Computed values

rhombohedral BaNa₄As₂ (R-3m, #166), neutral Na vacancy (11-fold site), simulation box of 28 atoms by r²SCAN => calculated widest gap near the Fermi level 1.188 eV, calculated gap between filled and empty levels 0.000 eV